Computed values

Y2InGaAl3N7 (Cm) by optPBE-vdW (remark: doubtful: it includes the strain energy of another functional's geometry) → energy of mixing from In3GaAl3N7 and Y3GaAl3N7 in the Cm structure -0.141 meV/atom
YIn2GaAl3N7 (Cm) by DFT-PBEsol → energy of mixing from In3GaAl3N7 and Y3GaAl3N7 in the Cm structure -2.282 meV/atom